Q: What does BEEF-vdW give for SnSrBaS₄ (Ama2)?
A: The energy of mixing from Sr2SnS4 and Ba2SnS4 in the Ama2 structure is -2.594 meV/atom.